Computed values

amorphous InGaZnO4 (cooled at 3 K/ps), O atom (neighbours Ga at 2.03 Å (which has 4 O), In at 2.15 Å (6 O), In at 2.29 Å (5 O), In at 2.37 Å (6 O); 2.38 Å from the defect) at an O vacancy (charge +1; the missing O was bonded to 1 In, 1 Ga and 1 Zn; nearest metals Ga at 1.6 Å, Zn at 1.8 Å, In at 2.0 Å, Zn at 3.4 Å and In at 3.4 Å)
functional: HSE06 on r2SCAN geometries
remark: not checked against measurements; a learned potential made the glass; this form is never the stable one in HSE06
¹⁷O isotropic hfcc: -133 MHz
principal value of A(¹⁷O) with the smallest magnitude: -111 MHz
¹⁷O hyperfine principal value (intermediate in magnitude): -112 MHz
principal ¹⁷O hyperfine coupling constant of largest magnitude: -175 MHz